Computed values

orthorhombic CuGaS2 (100) surface (Pmn2_1), 5.7 Å thin film; PW91 (remark: doubtful: it includes the strain energy of another functional's geometry); surface energy 0.38 J/m2
orthorhombic MgCuAl2 (001) surface (Cmcm), 7.0 Å thin film; DFT (PBEsol); surface energy 1.57 J/m2
trigonal Sn3PtTe8 (10-10) surface (P-3m1), 3.7 Å thin film; r2SCAN meta-GGA (remark: doubtful: it includes the strain energy of another functional's geometry); surface energy 0.26 J/m2
WC-type NbN (11-20) surface (P-6m2), 8.8 Å thin film; MACE-MPA-0 (machine-learned potential); surface energy 2.39 J/m2
monoclinic TaNbC2 (100) surface (C2/m), 4.4 Å thin film; RPBE (remark: doubtful: it includes the strain energy of another functional's geometry); surface energy 1.47 J/m2
rutile IrO2 (100) surface, 11.2 Å thin film; DFT (PBEsol); surface energy 2.26 J/m2
CaBe2Ge2-type LaIr2Si2 (100) surface, 4.2 Å thin film; PET-OMat-S (machine-learned potential); surface energy 1.41 J/m2
D024 HfPd3 (0001) surface, 16.3 Å thin film; r2SCAN meta-GGA (remark: doubtful: it includes the strain energy of another functional's geometry); surface energy 1.71 J/m2
tetragonal NiZnAl4 (100) surface (I422), 15.1 Å thin film; DFT (PBEsol); surface energy 1.29 J/m2
hexagonal LiFeN (11-20) surface (P6_3mc), 8.8 Å thin film; WC (remark: doubtful: it includes the strain energy of another functional's geometry); surface energy 1.70 J/m2
PtNi2 (P21/m), (010) surface, 4.0 Å film; MACE-MPA-0 (machine-learned potential); surface energy 2.05 J/m2
beta-Sn3N4 (10-10) surface (P6_3/m), 7.6 Å thin film; MACE-MPA-0+D3(BJ) (machine-learned potential); surface energy 1.33 J/m2
tetragonal LiLaBi2 (100) surface (P4/nmm), 4.5 Å thin film; r2SCAN meta-GGA (remark: doubtful: it includes the strain energy of another functional's geometry); surface energy 0.61 J/m2
tetragonal Sr2MgWO6 (100) surface (I4/m), 8.2 Å thin film; CHGNet 0.3.0 (machine-learned potential); surface energy 1.15 J/m2
rhombohedral Bi (10-11) surface (R-3m), 15.1 Å thin film; DFT (PBE); surface energy 0.30 J/m2; vs measured: Bi (phase not stated): mean surface energy = 0.55 J/m² (523 K, approximate value)
monoclinic Si4C3Ge (010) surface (Cm), 4.8 Å thin film; CHGNet 0.3.0 (machine-learned potential); surface energy 1.30 J/m2